Simulation summary

formula & space group & method & result \\
\hline
Sr-Pd-Sn compound Sr$_3$Pd$_2$Sn$_4$ & C2/m & r²SCAN & mean interband ε2 from 800 to 2500 nm 16 \\
PuK$_2$O$_2$F$_4$ & C2/m & r²SCAN & nearest neighbours (Pu–O) 1.76 Å; nearest neighbours (Pu–F) 2.20 Å; nearest neighbours (K–F) 2.73 Å \\